At the r²SCAN+rVV10 level, wurtzite AlN with Zn on 16.7% of the cation sites and Zr on 16.7% of the cation sites ((0001) film at -3% biaxial strain, one quasi-random Al32Zn8Zr8N48 cell) shows a mean Bader charge of N of -2.23 e.